According to MACE-MPA-0 (machine-learned potential), Hf1 O7 Ti1 Y2 (Cm) (under an applied pressure of 2.5 GPa) has an atomic volume of 13 Å³ per atom. According to rigid-ion Morse (force field), Mg2 O6 Si1 Zr1 (R3) has a B0 of 158 GPa.